DFT results

Cd2ZnS3 [Cm] by r²SCAN -> ρ<sub>calc</sub> 4.588 g/cm³, mean nearest-neighbour distance 2.406 angstrom, mean nearest-neighbour (NN) distance of zinc for a coordination number of 4 2.352 angstrom
TaMo<sub>5</sub>W<sub>3</sub> [Imm2] by r²SCAN -> ρ<sub>calc</sub> 13.97 g/cm³, mean nearest-neighbour distance 2.727 angstrom, unit-cell edge length a 3.173 angstrom, lattice constant b 9.529 angstrom, c 9.532 angstrom, mean nearest-neighbour (NN) distance of tungsten for a coordination number of 8 2.749 angstrom
V<sub>2</sub>NiRh [Cmcm] by r²SCAN -> ρ<sub>calc</sub> 8.647 g/cm³, mean nearest-neighbour distance 2.463 angstrom, mean nearest-neighbour (NN) distance of rhodium for a coordination number of 13 2.669 angstrom, mean nearest-neighbour (NN) distance of nickel for a coordination number of 13 2.667 angstrom
ZrTi<sub>2</sub>N<sub>3</sub> [P-62c] by r²SCAN -> ρ<sub>calc</sub> 5.424 g/cm³, mean nearest-neighbour distance 2.053 angstrom, unit-cell edge length a 5.265 angstrom, c 5.841 angstrom, mean nearest-neighbour (NN) distance of titanium for a coordination number of 3 2.092 angstrom, mean nearest-neighbour (NN) distance of zirconium for a coordination number of 3 2.208 angstrom
Zr6Ni2LiCu3Al6 [P-6] by r²SCAN -> ρ<sub>calc</sub> 5.751 g/cm³, mean nearest-neighbour distance 2.566 angstrom, unit-cell edge length a 6.526 angstrom, c 8.018 angstrom, mean nearest-neighbour (NN) distance of copper for a coordination number of 9 2.711 angstrom, mean nearest-neighbour (NN) distance of lithium for a coordination number of 9 2.761 angstrom
SrAl<sub>2</sub>S<sub>2</sub>Se<sub>2</sub> [Cccm] by r²SCAN -> ρ<sub>calc</sub> 3.389 g/cm³, mean nearest-neighbour distance 2.429 angstrom, unit-cell edge length a 6.087 angstrom, lattice constant b 10.76 angstrom, c 10.89 angstrom, mean nearest-neighbour (NN) distance of strontium for a coordination number of 8 3.219 angstrom
Na3CaTa4N8 [R-3m] by r²SCAN -> ρ<sub>calc</sub> 8.263 g/cm³, mean nearest-neighbour distance 2.205 angstrom, unit-cell edge length a 6.250 angstrom, c 16.84 angstrom, mean nearest-neighbour (NN) distance of calcium for a coordination number of 6 2.454 angstrom, mean nearest-neighbour (NN) distance of sodium for a coordination number of 6 2.471 angstrom
Hf<sub>4</sub>NbMoC<sub>2</sub>N<sub>4</sub> [P1] by r²SCAN -> ρ<sub>calc</sub> 11.94 g/cm³, mean nearest-neighbour distance 2.203 angstrom, unit-cell edge length a 5.375 angstrom, lattice constant b 5.380 angstrom, c 5.460 angstrom, mean nearest-neighbour (NN) distance of nitrogen for a coordination number of 6 2.254 angstrom
In<sub>3</sub>AlGa<sub>2</sub>P<sub>6</sub> [Cm] by r²SCAN -> ρ<sub>calc</sub> 4.205 g/cm³, mean nearest-neighbour distance 2.426 angstrom, unit-cell edge length a 17.55 angstrom, lattice constant b 4.009 angstrom, c 8.035 angstrom, lattice parameter β (conventional cell) 103.2 °
Mn<sub>10</sub>FeNiCo<sub>8</sub> [I4/mmm] by r²SCAN (remark: doubtful) -> ρ<sub>calc</sub> 8.110 g/cm³, mean nearest-neighbour distance 2.466 angstrom, unit-cell edge length a 4.034 angstrom, c 28.57 angstrom, mean nearest-neighbour (NN) distance of iron for a coordination number of 8 2.501 angstrom, mean nearest-neighbour (NN) distance of nickel for a coordination number of 8 2.501 angstrom
K<sub>2</sub>PdTe<sub>2</sub> [Cmc2<sub>1</sub>] by HSE -> ρ<sub>calc</sub> 4.297 g/cm³, mean nearest-neighbour distance 2.991 angstrom, unit-cell edge length a 4.033 angstrom, lattice constant b 12.80 angstrom, c 13.16 angstrom, mean nearest-neighbour (NN) distance of tellurium for a coordination number of 2 2.655 angstrom
ordered BiSe<sub>0.5</sub>S<sub>1.5</sub> [Cm] by HSE06+D3 -> ρ<sub>calc</sub> 6.575 g/cm³, mean nearest-neighbour distance 2.458 angstrom, unit-cell edge length a 16.09 angstrom, lattice constant b 4.049 angstrom, c 11.61 angstrom, lattice parameter β (conventional cell) 127.6 °